Compound; Symmetry; Case; Functional; Remark; Result
rutile (001) TiO₂/HfO₂ SL; -; fully relaxed C2/m cell, repeat of 5 + 1 cation layers, referred to ideal rutile axes, a no longer than b; DFT (LDA); "not checked against measurements; the rutile cell can't hold a distortion that may lower it"; "cell length a 4.594 Å; lattice constant b 4.594 Å; cell parameter along the c axis 2.969 Å; formula unit volume Vfu 31.33 Å3; maximum deviation of the cell angles from 90° 0.4 degrees"
amorphous TiO₂ with 4.1 OH/nm²; -; "reaction O-[C6H11]* + MoCl5 → O-MoCl4* + [C6H11]Cl at a full inhibitor layer of 3-hexyne (bound by hexyne + H* → C6H11*; 2.7 per nm²), surface cell area 1.46 nm², p = 10 Pa"; transition-state theory on optB88-vdW//r2SCAN+rVV10; "not checked against measurements; an unconfirmed saddle; one patch of a glass that a learned potential made; the separated products may be too high; with estimated vibrations"; "log10 of the net rate per site in s⁻¹ at 250 °C, ignoring competing reactions -4.8; log10 of the net rate per site in s⁻¹ at 400 °C, ignoring competing reactions -4.1; log10 of the net rate per site in s⁻¹ at 550 °C, ignoring competing reactions -3.6"
vacant O site in amorphous In–Ga–Zn oxide (In:Ga:Zn = 1:3:6); -; model 2 (154 atoms/cell), Fermi level at EC, reservoir ½O₂; hybrid DFT (HSE06); "a learned potential made the glass; not checked against measurements; corrected for the glass's own relaxation"; formation plus migration energy for long-range diffusion, from the lowest-energy site, charge state +2 4.21 eV
pair of neutral Y and Cs atoms in vacuum; -; collision: head-on, energy: CM frame, electronic state: lowest found; scalar-relativistic CCSD(T); not checked against measurements; "minimum approach distance at an energy of 10 eV 1.987 Å; minimum approach distance at an energy of 30 eV 1.651 Å; minimum approach distance at an energy of 100 eV 1.294 Å; minimum approach distance at an energy of 300 eV 0.983 Å; minimum approach distance at an energy of 1000 eV 0.708 Å; minimum approach distance at an energy of 3000 eV 0.503 Å"
aqueous cleavage of the Si-O bond of Si(CH(CH3)2)(OH)2-OSiH3 (a cluster model of a low-k film or a silane's monolayer) by acid hydrolysis with H3O⁺; -; 3 additional explicit water molecules, 1 M etchant, associative mechanism; ωB97M-V/C-PCM//B3LYP-D4; "this method missed its lab check; the change with temperature is unreliable; probably too high, as the hydronium must stay beside the bond"; "log10 of the Eyring rate constant per bond (s⁻¹) at 80 °C and 1 M etchant -3.3; log10 of the Eyring rate constant per bond (s⁻¹) at 160 °C and 1 M etchant -2.3"
InGaZnO₄; P2/m; sulfur at an interstitial site (Sᵢ), cation-ordered structure, lowest-energy configuration along the migration path; DFT (r2SCAN); "a rival form or path lies close; not checked against measurements"; "lowest eigenvalue of the elastic dipole tensor in charge state 0 (positive for lattice expansion) 18.6 eV; second-largest principal component of the elastic dipole tensor for charge state 0 (positive if the defect expands the lattice) 19.9 eV; elastic dipole tensor, max. principal value (q = 0, > 0 for expansion) 34.0 eV"
loss of one N atom from adsorbed CH₃C(CH₂)(CH₃)N to the surface, forming CH₃C(CH₂)CH₃* and N*, on Si-terminated MoSi₂(112) in the tetragonal phase; -; -; RPBE//rev-vdW-DF2; the surface itself rearranges; Ea from the adsorbed reactant 0.57 eV
AlN (amorphous); -; reaction Al-N + HBr → Al-Br + H-N of one molecule with one Al-N bond, at one 1.86 Å bond picked for a low transition state, with the attacked Al bonded to 4 N, and the leaving N to 4 Al at angles of 86°, 107° and 162° to the bond, in the product; r2SCAN+rVV10; "a learned potential made the glass; other bonds change too; the molecule falls apart with no barrier; the attacked bond doesn't fully break"; "Bader charge on the attacked Al atom 2.40 e; net Bader charge on the departing N -2.16 e; AIM charge on the bromine atom from the reactant molecule -0.90 e; atoms-in-molecules (AIM) net charge of the transferred hydrogen 0.44 e"
O(2×1)/Mo(110) with threefold-hollow adsorption at θ_O = 0.5; -; "surface Mo atom (bonded to H, 2 O and 10 Mo; 1.1 Å below the adsorbate-free surface's top heavy atom) beside reacted SiH3(NMe2) (split into C2H8NSi (on Mo and O) and H (on Mo)), adsorbed at a surface density of 0.89 × 10¹⁴ per cm²"; RPBE ΔSCF on r2SCAN+rVV10 geometries; "its lab check passed, but had no case like this; other products may be lower"; "BE(Mo 3d5/2) relative to the Fermi edge with single-line experimental calibration 228.27 eV; molybdenum 3d5/2 core-electron binding energy shift (ΔCEBE) from the same level in the substrate 0.37 eV"
clean Ru(0001); -; "tricarbonyl(trimethylenemethane)ruthenium adsorbed on a full inhibitor layer of bis(dimethylamino)dimethylsilane (bound by SiMe2(NMe2)2 → SiC6H17N2* + ½ H2; 1.9 per nm²), simulation cell cross-section 1.57 nm²"; r2SCAN+rVV10; not checked against measurements; molecular ΔE_ads (negative for binding) -0.51 eV
HfO₂ in the polar orthorhombic Pca2_1 phase; -; (101) film, ε_biax = +1%, homogeneous ferroelectric switching, layer-swapping path (polar to spacer, spacer to polar); DFT (LDA); "the same calculation in r2SCAN+rVV10 missed its lab check; real films switch at far lower fields"; "Ec,int from the path's maximum slope, forward direction 21.4 MV/cm; backward intrinsic coercive field (maximum-slope estimate from the switching path) 21.4 MV/cm"
Rh(CH₂CHCH₂)₃* → Rh(CH₂CHCH₂)₂(CH₂CHCH)* + H* on Rh(111) precovered with 3.2 CH₂CHCH₂/nm²; -; cell cross-section 1.57 nm^2; rev-vdW-DF2; this method missed its lab check on clean surfaces' barriers; "Ea from the adsorbed reactant 0.95 eV; transition-state energy referenced to the vapor-phase reactant 0.51 eV"
pristine TiN(100); -; "reaction Hf(NMe2)4 → C8H23HfN4* + H* (by C-H scission, on the surface's metal atoms; Hf(NMe2)4 = tetrakis(dimethylamido)hafnium) at a full inhibitor layer of butylphosphonic acid (bound by BuPO3H2 → PC4H10O3* + ½ H2; 5.6 per nm²), simulation cell cross-section 1.78 nm²"; rev-vdW-DF2//r2SCAN+rVV10; "not checked against measurements; a surface atom is drawn up, over an unknown barrier; from a constrained structure, not a true saddle; its electronic state is in doubt"; "ΔE‡ relative to the separated reactants 9.35 eV; ΔE‡ (from the adsorbed state) 9.83 eV; shift of the transition-state energy by the inhibitor, inhibited less uninhibited surface, each at its best site 10.85 eV"
Si(nPr)(OMe)3 adsorbed on amorphous SiO2 with 2.1 OSiMe3 and 2.1 OH per nm²; -; molecular adsorption, coverage 0.69 nm⁻²; rev-vdW-DF2//r2SCAN+rVV10; "not checked against measurements; one small patch, and a learned potential made the glass; the surface is metastable, as it has a lower form"; energy of adsorption, negative when adsorption is favorable -0.71 eV
clean W(110); -; reaction MoO2(acac)2 → MoO2(acac)* + acac* (MoO2(acac)2 = bis(acetylacetonato)dioxomolybdenum), simulation cell cross-section 1.48 nm²; optB88-vdW//r2SCAN+rVV10; "not checked against measurements; other bonds change too"; ΔE, separated reactants → adsorbed products, annealed surface -5.59 eV
monoclinic ZrO2; P21/c; Mo on Zr's site, net spin 2 μB at charge 0 and 3 μB at charge -1; HISS + one-dimensional multiphonon theory with HSE06 coupling; "from an extrapolated curve; such values missed their lab check badly, and real capture can be far faster"; direct multiphonon-emission cross section for conduction-band electron capture at room temperature, q = 0 6.2e-16 cm²